Calculated properties

crystal, space group, functional, mean interatomic distance between selenium and its 3 nearest neighbouring atoms [Å], mean interatomic distance between sulfur and its 3 nearest neighbouring atoms [Å]
W4Se7S, Cm, r2SCAN+D3(BJ), 2.529, 2.413